When CH2CH(CH)O* dissociation to CHCH(CH)O* + H* at the (100) surface of rhodium is calculated with optB88-vdW//rev-vdW-DF2 (remark: not checked against measurements), the ΔE_rxn (species adsorbed separately) is 0.18 eV. We ran rev-vdW-DF2//r²SCAN+rVV10 on the ligand transfer O* + SOCl2 → O-SOCl* + Cl*, which hands Cl to a top Cu atom (originally bonded to 1 O) on clean (111) surface of Cu2O (1.24 nm² cell) (remark: not checked against measurements; includes a rearrangement of the surface) and found that its energy change from the separated reactants to the product is -2.42 eV. We ran optB88-vdW//rev-vdW-DF2 on the reaction Ru(acac)(CO)2* → Ru(CO)2* + acac* on Al/Ru-terminated RuAl(110) (acac: acetylacetonate) (remark: this method puts whole depositions too far uphill) and found that its ΔE_rxn (species adsorbed separately) is -0.17 eV. When the etch step (*Si)SiF3 + F2(g) → *SiF + SiF4(g) (F2 breaking the last Si-Si back bond; once the site has reacted with 2 HF) on slab of Si(110) whose top-layer atoms are each capped with one H (1.25 nm² cell) is calculated with rev-vdW-DF2//r²SCAN+rVV10 (remark: not checked against measurements; may include the relief of strain in an etched pit), the overall reaction energy (isolated reactants to isolated products) is -8.77 eV. When the reaction HCOOH* → COOH* + H* on Ir(211) precovered with 1.6 acac per nm² (1.82 nm² cell, acac: acetylacetonate) is calculated with rev-vdW-DF2 (remark: not checked against measurements; the layer rearranges into a lower form than its reference; the layer has a lower arrangement that the search missed; the search may have missed a lower arrangement of the layer), the ΔE_rxn (species adsorbed separately) is -1.21 eV. We ran RPBE//rev-vdW-DF2 on the reaction PtF6* + H* → PtF5* + HF* on Pt(111) (remark: this method puts whole depositions too far uphill) and found that its ΔE_rxn (species adsorbed separately) is -0.73 eV. When the reaction SiH3Cl* → SiH2Cl* + H* on Si-terminated IrSi(011) (axes b < a < c) precovered with 4.4 PF3 per nm² (1.57 nm² cell) is calculated with r²SCAN+rVV10//rev-vdW-DF2 (remark: not checked against measurements), the ΔE_rxn (species adsorbed separately) is -1.02 eV. When the etch step *LaBr + *O + HBr(g) → *LaBr-Br + *O-H (HBr splitting its H-Br bond; once the site has reacted with 1 HBr) on bare hexagonal La2O3(0001) (1.20 nm² cell) is calculated with HSE06-D3(BJ)//r²SCAN+rVV10 (remark: not checked against measurements; other bonds change too), the E(product) − E(separated reactants) at the best site found is -2.06 eV. We ran rev-vdW-DF2 on the reaction Ti(CH3)2Cp2* → Ti(cyclo[CCHCHCHCH])(CH3)2(Cp)* + H* on Si/Ti-terminated C54-TiSi2(131) (axes a < b < c) (remark: this method puts whole depositions too far uphill; an adsorbate's ring lies on the surface, and has nearly left its metal) and found that its ΔE_rxn (species adsorbed separately) is -0.09 eV. When the reaction CH3* → CH2* + H* (decomposition of an adsorbed fragment; the group's H moves to a surface C atom that is bonded to its site) at two bonded surface atoms (C-CH3 and bare C) on otherwise H-covered diamond(110) (1.07 nm² cell) is calculated with RPBE//r²SCAN+rVV10 (remark: not checked against measurements), the reaction energy is 0.09 eV. We ran rev-vdW-DF2//r²SCAN+rVV10 on the reaction H2O(g) → OH* + H* (dissociative adsorption; OH goes to the Ga atom and H to the N atom) at two top atoms that face each other across a trough (bare Ga and bare N) on clean GaN(10-10) (1.32 nm² cell) (remark: not checked against measurements) and found that its energy change on going from the separated reactants to the product is -1.93 eV. We ran r²SCAN+rVV10//rev-vdW-DF2 on the reaction AlCpI* → AlI* + (Cp)* on Al-terminated NiAl(100) (remark: this method puts whole depositions too far uphill; an adsorbate's ring lies on the surface, and has nearly left its metal) and found that its ΔE_rxn (species adsorbed separately) is -0.81 eV.